Computed values

According to DFT-r2SCAN, HfRhRuZr in F$\bar{4}$3m, no. 216 has an average net Bader charge per Hf atom of 1.55 e, an average net Bader charge per Zr atom of 1.58 e, an average net Bader charge per Ru atom of -1.60 e and an average net Bader charge per Rh atom of -1.54 e.
According to r2SCAN+rVV10, IPaS$_{2}$ in Pmmn, no. 59 has an average net Bader charge per Pa atom of 2.29 e, an average net Bader charge per S atom of -0.97 e and an average net Bader charge per I atom of -0.36 e.